Computed values

[DFT (r2SCAN)] single interstitial Mo atom in a-Zr2Al2O7, charge: +3, configurational average over supercells (remark: a learned potential made the glass): glass strain energy at the initial minimum of the migration path = 5.38 eV